DFT results

| Crystal | Symmetry | Case | Functional | Remark | Result |
|---|---|---|---|---|---|
| amorphous Al2O3 with 7.2 OH per nm² | - | reaction O-H* + Ru(EtCp)(dmpd) → O-Ru(dmpd)* + EtCpH (Ru(EtCp)(dmpd) = (2,4-dimethylpentadienyl)(ethylcyclopentadienyl)ruthenium), 1.11 nm² cell | r2SCAN+rVV10 | not checked against measurements; one patch of a glass that a learned potential made; the slab has a lower form | reaction energy before product desorption, relative to the separated reactants 0.23 eV; ΔE, separated reactants → separated products 1.53 eV; energy cost of desorbing the volatile by-product 1.31 eV |
| gaseous TiCl4(SMe2) | - | - | PBE0-D3(BJ) | - | interatomic distance between the central titanium atom and the chlorine atom of the ligand 2.196 angstrom; interatomic distance between the central titanium atom and the sulfur atom of the ligand 2.672 angstrom; q(Ti) of the central atom, IAO 1.16 e; net atomic charge of the central titanium atom by Bader partitioning 2.08 e |
| self-trapped holes (a peroxide at charge +2) in amorphous InGaZnO4 (cooled at 270 K/ps) | - | on atoms within a few Å of an O site at the top of the valence band, originally bonded to Zn at 1.84 Å, Ga at 1.89 Å, Zn at 1.92 Å | DD-PBE0 | a learned potential made the glass; not checked against measurements, and a related check on crystals missed; a single hole may be bound too weakly; one site in one model | double donor level (2+/1+) below Ec 2.04 eV; donor level (1+/0) below Ec 2.13 eV; double donor level (2+/1+) above Ev 1.46 eV; donor level (1+/0) above Ev 1.37 eV |
| H2O adsorbed on zinc-blende ZnS(110), with one H2S for each top Zn, a third of them split into SH and H | - | undissociated, 0.82 molecules/nm² | r2SCAN+rVV10 | not checked against measurements; the surface is metastable, as it has a lower form | adsorption energy (negative if bound) -0.51 eV |
| Hf2Be17 | R-3m | r2SCAN structure | r2SCAN + Boltzmann transport with a constant relaxation time | this method missed its lab check on Hall coefficients for a constant mean free path | 295 K ordinary Hall coeff. (low field, B along a, − for electrons, + for holes) 2.92 ×10⁻¹⁰ m³/C; normal Hall coefficient at 295 K in a weak magnetic field parallel to c (negative for n-type conduction) 2.06 ×10⁻¹⁰ m³/C; orientationally averaged weak-field ordinary Hall coefficient at 295 K 2.63 ×10⁻¹⁰ m³/C |
| Si44N62H26 supercell representing amorphous SiN:H with 20 at% H | - | reaction Si-N + CH3OH → Si-OCH3 + H-N of one molecule with one Si-N bond, min. found across such bonds | rev-vdW-DF2 on r2SCAN+rVV10 geometries | the same calculation in r2SCAN+rVV10 missed its lab check on reaction energies; the glass is a bond-switching model; includes a lasting rearrangement of the glass | energy of the product minus that of the free molecule plus the empty glass -0.98 eV |
| O interstitial in amorphous In-Ga-O (In:Ga = 3:1) | - | site that forms a peroxide in charge state 0, with O–In bond lengths of 2.12 and 2.24 Å for one O and 2.20 and 2.28 Å for the other, EF at the CBM, referenced to ½O2 | r2SCAN | a learned potential made the glass; not checked against measurements, and a related check on crystals missed; one site in one model | energy of formation for charge state 0 0.90 eV; energy of formation for charge state -2 0.14 eV |
| shorted metal-ferroelectric-metal structure of Pca2_1 Hf0.5Zr0.5O2(001) with W(110) as top and bottom electrodes | - | 8 cation planes thick, ordered alloy, bcc W strained to fit the film, abrupt single-domain model, polarization counted from cubic fluorite, with 1/2 O added for each outermost cation at its top interface, at the bottom electrode | PBEsol on r2SCAN+rVV10 geometries | the same calculation in r2SCAN+rVV10 missed its lab check; includes any change in the interface's bonding | change in the interfacial barrier EC − EF on ferroelectric switching (P away from minus toward the electrode) -0.32 eV |
| C-type Dy2O3 | - | Mg at an interstitial site (Mg_i), at the chemical-potential limit giving the lowest formation energy, Δμ(Mg) = 0 eV (elemental reference) | r2SCAN with HSE06 band edges | a lower state may be missing; the guest's 4f shell is frozen; not checked against measurements | ΔEf(q = +2) with the Fermi energy at the VBM -5.64 eV; formation energy ΔEf with the Fermi level at the center of the bandgap -0.19 eV |
| gas-phase dissociative ionization e⁻ + ZnEt2(py) → ZnEt2 + pyridine⁺ + 2 e⁻ | - | py: pyridine | B2GP-PLYP-D3(BJ)//ωB97X-D3(BJ) | not checked against measurements | thermochemical reaction threshold ΔE(0 K) 9.57 eV |
| host-network oxygen near the interface of a-InGa3Zn2O8 covered by a-HfO2 | - | 5.8 Å into the amorphous HfO2 from interface 1, total charge +1, reaction: O-H → H on another O, sought towards the channel's middle | r2SCAN | one path at one site in one model; the reactants have a lower arrangement; only H's modes are counted; not checked against measurements | vibrational zero-point term in the forward activation barrier for ¹H -0.145 eV; ZPE correction to Ea,fwd with D in place of H -0.103 eV; zero-point energy correction to the reverse barrier for hydrogen -0.137 eV; ΔZPE‡_rev (D) -0.097 eV; zero-point energy correction to the reaction energy, with hydrogen -0.008 eV; ZPE correction to ΔE_rxn with D in place of H -0.006 eV |
| gas-phase reaction Sn(OtBu)4 + NH3 → Sn(NH2)(OtBu)3 + tBuOH | - | - | ωB97M-V//PBE0-D3(BJ) | not checked against measurements; the saddle lies below the separated products; the barrier from the reactants' complex may be much higher | one-step enthalpic barrier at 298 K, measured from the isolated reactants 32.6 kJ/mol; Gibbs free energy of activation at 298 K and 1 bar (one step, relative to separated reactants) 80 kJ/mol; Gibbs free energy of activation at 500 K and 1 bar (one step, relative to separated reactants) 112 kJ/mol; Gibbs free energy of activation at 700 K and 1 bar (one step, relative to separated reactants) 143 kJ/mol |
| solid Al(C9H11F6N2O)(Me)2 (C9H11F6N2O has SMILES CN(C)CCN=C(C=C([O-])C(F)(F)F)C(F)(F)F) | - | molecular crystal, space group P21/c, 4 formula units per primitive cell, hypothetical packing copied from the In analogue, an ordered model of a disordered crystal | r2SCAN-D4//rev-vdW-DF2 | the same calculation in rev-vdW-DF2 missed its lab check on differences between like compounds | static sublimation energy without vibrational contributions 101.4 kJ/mol; molar sublimation enthalpy Δ_subH_m(298 K) 95.3 kJ/mol; D4 dispersion contribution to the static sublimation energy 57.7 kJ/mol |
| monoclinic HfO2 | P2_1/c | Re atom occupying a Hf lattice site (Re_Hf), spin-polarized, total moment 3 μB at charge state -2 and 2 μB at charge state -3, not the lowest-energy structure but a metastable one at charge state -3 | HSE06 | one charge is never the lowest (negative U); the spin is unsure; such values missed their lab check | E(q = -2, Req of q = -3) − E(q = -2, Req of q = -2) 0.99 eV; Huang–Rhys factor S for relaxation in charge state -2 from the geometry of charge state -3 35; ħΩ (charge -2, -2/-3 configuration coordinate) 22 meV; E(q = -3, Req of q = -2) − E(q = -3, Req of q = -3) 0.80 eV; Huang–Rhys factor S for relaxation in charge state -3 from the geometry of charge state -2 30; ħΩ (charge -3, -2/-3 configuration coordinate) 19 meV |
| clean p(2×2)-reconstructed Ge(100) surface with asymmetric (buckled) dimers after uptake of 4.7 Cl atoms/nm² | - | in-plane supercell area: 1.28 nm2 | r2SCAN+rVV10 | from a provisional projection | ⟨ICOHP⟩ of intact Ge–Ge back bonds, before modification, surface Ge sites taking up 1 added Cl -4.86 eV; ICOHP_avg,after of retained Ge–Ge back bonds for surface Ge coordinated by 1 added Cl -4.96 eV |
| reaction Rh(MeCp)(chd)(g) + 33/2 H2(g) → Rh(s) + 12 CH4(g) | - | chd: 1,3-cyclohexadiene | optB88-vdW//rev-vdW-DF2 | this method missed its lab check, putting depositions too far uphill | electronic energy change of the reaction, ΔE -13.10 eV; free energy of reaction, ΔGr, at 200 °C and a partial pressure of 1 bar for each gas -8.27 eV; free energy of reaction, ΔGr, at 300 °C and a partial pressure of 1 bar for each gas -7.77 eV; free energy of reaction, ΔGr, at 400 °C and a partial pressure of 1 bar for each gas -7.21 eV |
| gas-phase reaction Ni(acac)2 → Ni(acac) + acac | - | acac: acetylacetonate | rev-vdW-DF2//PBE0-D3(BJ) | not checked against measurements; a ground state's spin is unsure | ΔrH(298 K) 387.7 kJ/mol |
| Si(001)-(2×1):H surface, apart from the reacting sites | - | reaction BH2* + H* → BH* + H2(g) (elimination from an adsorbed fragment; the group's H leaves with the other site's H) at neighbouring atoms of two dimers in one row (Ge-BH2 and Ge-H), 2.36 nm² simulation cell | transition-state theory on RPBE//r2SCAN+rVV10 | not checked against measurements; a lower path may exist; other bonds change too; the surface rearranged as it relaxed | log10 of the rate coefficient for crossing the barrier, in s⁻¹, at 400 °C -4.7; log10 of the rate coefficient for crossing the barrier, in s⁻¹, at 600 °C -0.3; log10 of the rate coefficient for crossing the barrier, in s⁻¹, at 800 °C 2.5; log10 of the rate coefficient for crossing the barrier, in s⁻¹, at 1000 °C 4.4 |
| the gas-phase dissociative electron attachment e⁻ + Zr(NCO)(OMe)3 → Zr(OMe)3⁻ + NCO | - | - | ωB97M-V//ωB97X-D3(BJ) | not checked against measurements | thermochemical reaction threshold ΔE(0 K) 4.97 eV |
| AlB2-type B2Ta | - | - | RPBE//rev-vdW-DF2 | not checked against measurements | ΔfH at T = 298 K within the harmonic approximation -0.644 eV per atom |
| Co(0001) surface | - | - | RPBE | - | vacuum work function 4.75 eV |
| reaction Mo(NH3)* → Mo* + NH3* on Mo/N-terminated β-Mo2N(001) | - | - | harmonic transition-state theory on optB88-vdW//rev-vdW-DF2 | the same calculation in rev-vdW-DF2 missed its lab check on barriers | log10(kf/s⁻¹) at 200 °C 4.4; log10(kf/s⁻¹) at 300 °C 5.8; log10(kf/s⁻¹) at 400 °C 6.7 |
| monoclinic HfO4Zr | Pc | Co atom occupying a Hf lattice site (Co_Hf), spin magnetic moments of 4 and 3 μB in charge states -1 and -2, respectively | r2SCAN | - | mass-weighted structural difference ΔQ = (Σ mi ΔR_i²)^½ between charge states -1 and -2 2.20 amu^½ Å; maximum atomic displacement between charge states -1 and -2 0.16 angstrom |
| TiO2:Al (rutile, 2 Al_Ti + 1 V_O in 16 f.u.) | - | most energetically favorable configuration examined, (110) film with +2% biaxial misfit strain, symmetry Cm, ideal rutile parent-cell axes a ≤ b, constant-strain monodomain response at 0 K | r2SCAN+rVV10 with PBEsol's Born charges and ε∞ | this method missed its lab check; the rutile cell can't hold a distortion that may lower it; for one orientation of the dopants; the cell is polar, so this may be a frozen ferroelectric's response; undoped rutile TiO2 comes out much too soft | smallest eigenvalue of the static dielectric tensor 51.8; median eigenvalue of the static permittivity tensor εs 200; maximum principal static relative permittivity 302 |